DFT results

* AgBF4 in Pnma: AFQMC on the volume (against r²SCAN+rVV10) auxiliary-field quantum Monte Carlo correction to the volume 5.4 %